At the DFT-r2SCAN level, fluorine replacing oxygen (F$_{\mathrm{O}}$) (site 1 of 3) in MnZn$_2$O$_3$ (space group Cc, no. 9) (1 out of 18) shows an a-axis length of 5.676 Å, a lattice constant b of 9.841 Å, a c lattice constant of 5.634 Å, a mean distance between the dopant and its 4 nearest neighbours of 2.185 Å and a ΔV$_{atom}$/V$_{atom}$ of 1.613 %.
According to DFT-r2SCAN, HfTi6SiC4 (space group P-6m2) has an a-axis length of 3.073 Å and a c lattice constant of 18.82 Å.